Computed values

Compound; Symmetry; Case; Theory; Remark; Result
NH-terminated TiN(111) (1 ML of NH on the sites of the next N layer); -; "surface N atom (bonded to 2 Ti; accepting an H bond from O; level with the adsorbate-free surface's top heavy atom) beside reacted O3 (split into HO2 (with H from the slab, on Ti) and O (on Ti)), adsorbate coverage of 1.08 per nm²"; r2SCAN+rVV10; "an idealized termination; other products may be lower"; "shortest N-Ti bond distance 1.80 Å; longest N–Ti bond length 1.81 Å; d(H···A) of the H-bond accepted from O 1.67 Å"
SiHCl2 adsorbed on the Co/Si-terminated (100) surface of CoSi at an acetylacetonate precoverage of 2.6 nm⁻²; -; 1.56 nm² cell, acac: acetylacetonate; optB88-vdW//rev-vdW-DF2; "the same calculation in rev-vdW-DF2 missed its lab check on clean surfaces; the clean surface's cell may differ in width"; ΔΔE_ads vs. clean surface (positive = weaker binding) 0.08 eV
amorphous Ga-Zn mixed oxide with a molar Ga-to-Zn ratio of 1:2; -; "O atom (bonded to 2 Ga and 2 Zn; 2.91 Å from the defect) at an O vacancy holding two H (charge +2; as one H on metal and a hydroxyl; the missing O was bonded to 2 Ga and 1 Zn; nearest metals Ga at 1.9 Å, Ga at 1.9 Å, Ga at 2.9 Å, Zn at 3.0 Å and Zn at 3.3 Å)"; LAK on r2SCAN geometries; "such values missed their lab check; a learned potential made the glass"; ¹⁷O quadrupolar coupling constant C_Q 2.33 MHz
Ti(NMe2)4 adsorbed on fluorinated bixbyite Y2O3(111), with 3.1 bridging F per nm²; -; non-dissociative adsorption, θ = 0.52 nm⁻²; HSE06-D3//r2SCAN+rVV10; not checked against measurements; electronic adsorption energy ΔE_ads, exothermic negative -2.21 eV
bare (110) surface of rutile GeO2; -; etch step Cl2(g) → Cl (on 1 Ge) + Cl (on 1 O) (Cl2 breaking its Cl-Cl bond), lateral cell size: 1.07 nm²; r2SCAN+rVV10; "sensitive to the slab's thickness; charges from the smooth valence density"; "Bader charge QB (reacting Ge, TS) 2.45 e; Bader charge QB (reacting O, TS) -1.21 e"
glassy Zr2Al2O7; -; one Ar atom; r2SCAN on r2SCAN+rVV10 geometries; "not checked against measurements; a learned potential made the glass"; ΔE_sol (free gas → lowest-energy site, negative if exothermic, median over 5 cells) 1.62 eV
H interstitial close to the Si(110)/SiO2 interface; -; 0.3 Å into Si from interface 1, 1 Si bonds at q = +1, 1 Si bonds at q = -1; DFT (r2SCAN); "one site in one model; a metastable level in HSE06; its rebonding leaves an atom further out short of a bond; the same calculation in HSE06 missed its lab check"; energy of the 0/-1 charge transition level above the valence-band maximum of silicon 0.35 eV
4H-SiC; P63mc; interstitial C next to interstitial H, net spin 1 μB at charge 0 and 0 μB at charge -1, in a metastable form at charge -1; hybrid DFT (HSE06); such values missed their lab check; "Franck–Condon shift dFC in charge state 0, from the geometry of charge state -1 0.35 eV; Huang–Rhys factor on the q = 0 potential energy surface, starting from the q = -1 structure 4.1; effective vibrational energy ħΩ of the charge 0 state along the 0/-1 configuration coordinate 77 meV; Franck–Condon shift dFC in charge state -1, from the geometry of charge state 0 0.33 eV; Huang–Rhys factor on the q = -1 potential energy surface, starting from the q = 0 structure 3.9; effective vibrational energy ħΩ of the charge -1 state along the 0/-1 configuration coordinate 76 meV"